With PBEsol on HSE06 geometries, we obtain for the Hᵢ-Ga_Al associate in wurtzite aluminium nitride (charge 0, spin 1/2, about Cs symmetry, nucleus: Al with 4 N at 1.88 to 1.90 Å, 3.97 Å from the atom with the most spin, mean of 2 alike) (remark: this charge is never the stable one; the isotropic part lacks core polarization) a ²⁷Al isotropic hyperfine coupling constant of 27.2 MHz and a ²⁷Al anisotropic hyperfine constant b (A∥ = a + 2b) of 2.74 MHz.